Computed values

- tetragonal zirconium oxysulfide, (100) face, 5.4-Å-thick slab: DFT (LDA) E_vac − E_CBM 4.40 eV